Task: estimate the MACE-MPA-0 (machine-learned potential) result for rock-salt cadmium oxide.
Answer: polycrystalline longitudinal sound velocity 4.780 km/s, transverse elastic wave velocity in the polycrystal 2.318 km/s and θ_D from the mean sound velocity 325.0 K
As measured, CdO (Fm-3m) has a Debye temperature of 415 K (cubic).

Task: estimate the SevenNet-l3i5 (machine-learned potential) result for BaAl2 (Fd-3m).
Answer: polycrystalline longitudinal sound velocity 4.146 km/s, transverse elastic wave velocity in the polycrystal 2.099 km/s and θ_D from the mean sound velocity 235.9 K

Q: What does PET-OMat-S (machine-learned potential) give for Mn3Ni (#221)?
A: The polycrystalline longitudinal sound velocity is 5.842 km/s, the transverse elastic wave velocity in the polycrystal is 3.320 km/s and the θ_D from the mean sound velocity is 489.9 K.

Q: What does SevenNet-l3i5 (machine-learned potential) give for cubic perovskite AgMgF3 (Pm-3m)?
A: The polycrystalline longitudinal sound velocity is 5.022 km/s, the transverse elastic wave velocity in the polycrystal is 2.705 km/s and the θ_D from the mean sound velocity is 385.6 K.

Q: What does optB88-vdW give for inverse perovskite Ba3PbO (#221)?
A: The polycrystalline longitudinal sound velocity is 3.446 km/s, the transverse elastic wave velocity in the polycrystal is 2.068 km/s and the θ_D from the mean sound velocity is 211.5 K.

Q: What does SevenNet-l3i5 (machine-learned potential) give for L12 NbZn3 (Pm-3m)?
A: The polycrystalline longitudinal sound velocity is 4.867 km/s, the transverse elastic wave velocity in the polycrystal is 2.322 km/s and the θ_D from the mean sound velocity is 312.6 K.

Q: What does PET-MAD-S 1.6 (machine-learned potential) give for rock-salt magnesium sulfide (#225)?
A: The polycrystalline longitudinal sound velocity is 7.663 km/s, the transverse elastic wave velocity in the polycrystal is 4.572 km/s and the θ_D from the mean sound velocity is 578.7 K.

Q: What does SevenNet-l3i5 (machine-learned potential) give for PtPdSi (#216)?
A: The polycrystalline longitudinal sound velocity is 4.678 km/s, the transverse elastic wave velocity in the polycrystal is 1.774 km/s and the θ_D from the mean sound velocity is 239.3 K.

Task: estimate the DFT-PBEsol result for K2TaSbO6 (#225).
Answer: polycrystalline longitudinal sound velocity 7.473 km/s, transverse elastic wave velocity in the polycrystal 4.445 km/s and θ_D from the mean sound velocity 629.5 K

Task: estimate the SevenNet-l3i5 (machine-learned potential) result for Pr3ZnC (#221).
Answer: polycrystalline longitudinal sound velocity 4.283 km/s, transverse elastic wave velocity in the polycrystal 2.204 km/s and θ_D from the mean sound velocity 244.8 K

Task: estimate the PET-OMat-S (machine-learned potential) result for Sc3AlGe (#221).
Answer: polycrystalline longitudinal sound velocity 6.011 km/s, transverse elastic wave velocity in the polycrystal 3.527 km/s and θ_D from the mean sound velocity 396.1 K

Q: What does CHGNet 0.3.0 (machine-learned potential) give for rock-salt chromium nitride (remark: not the ground state)?
A: The polycrystalline longitudinal sound velocity is 6.040 km/s, the transverse elastic wave velocity in the polycrystal is 2.710 km/s and the θ_D from the mean sound velocity is 437.6 K.

Q: What does PET-OMat-S (machine-learned potential) give for Ti3SiC4 (P-43m)?
A: The polycrystalline longitudinal sound velocity is 7.882 km/s, the transverse elastic wave velocity in the polycrystal is 3.572 km/s and the θ_D from the mean sound velocity is 514.7 K.

Task: estimate the PET-OMat-S (machine-learned potential) result for Sc3InB (#221) (keeping the Sc3InN lattice).
Answer: polycrystalline longitudinal sound velocity 6.469 km/s, transverse elastic wave velocity in the polycrystal 3.571 km/s and θ_D from the mean sound velocity 453.0 K

Task: estimate the PET-OMat-S (machine-learned potential) result for Rh3Ge (Pm-3m).
Answer: polycrystalline longitudinal sound velocity 5.288 km/s, transverse elastic wave velocity in the polycrystal 2.634 km/s and θ_D from the mean sound velocity 363.6 K

Task: estimate the MACE-MPA-0 (machine-learned potential) result for CsRbAgAsCl6 (#216).
Answer: polycrystalline longitudinal sound velocity 3.157 km/s, transverse elastic wave velocity in the polycrystal 1.503 km/s and θ_D from the mean sound velocity 163.1 K

Task: estimate the PET-MAD-S 1.6 (machine-learned potential) result for Nb7Mo (#200).
Answer: polycrystalline longitudinal sound velocity 4.856 km/s, transverse elastic wave velocity in the polycrystal 2.382 km/s and θ_D from the mean sound velocity 304.1 K

Task: estimate the SevenNet-0 (machine-learned potential) result for HfN (Fm-3m) (on the lattice of TiN).
Answer: polycrystalline longitudinal sound velocity 5.995 km/s, transverse elastic wave velocity in the polycrystal 3.070 km/s and θ_D from the mean sound velocity 481.5 K
As measured, unstrained HfN (NaCl type, Fm-3m) has a Debye temperature of 291 K (298 K, diffraction, X-ray Debye-Waller factors).

Q: What does EAM (force field) give for L12 NiAu3 (Pm-3m)?
A: The polycrystalline longitudinal sound velocity is 3.534 km/s, the transverse elastic wave velocity in the polycrystal is 1.497 km/s and the θ_D from the mean sound velocity is 201.7 K.

Q: What does MACE-MPA-0 (machine-learned potential) give for BaEu3O4 (#221)?
A: The polycrystalline longitudinal sound velocity is 4.399 km/s, the transverse elastic wave velocity in the polycrystal is 2.615 km/s and the θ_D from the mean sound velocity is 328.4 K.

Task: estimate the DFT-r2SCAN result for Rb2SbNbO6 (#225).
Answer: polycrystalline longitudinal sound velocity 7.600 km/s, transverse elastic wave velocity in the polycrystal 4.608 km/s and θ_D from the mean sound velocity 643.7 K

Task: estimate the PET-OMat-S (machine-learned potential) result for Mn2Re2O7 (#227).
Answer: polycrystalline longitudinal sound velocity 5.982 km/s, transverse elastic wave velocity in the polycrystal 3.184 km/s and θ_D from the mean sound velocity 461.5 K

Task: estimate the PET-OMat-S (machine-learned potential) result for LiPdIn2 (#225).
Answer: polycrystalline longitudinal sound velocity 3.569 km/s, transverse elastic wave velocity in the polycrystal 1.783 km/s and θ_D from the mean sound velocity 226.6 K

Task: estimate the PET-OMat-S (machine-learned potential) result for V2WTi (#225) (keeping the V2WMo lattice).
Answer: polycrystalline longitudinal sound velocity 4.936 km/s, transverse elastic wave velocity in the polycrystal 1.887 km/s and θ_D from the mean sound velocity 260.9 K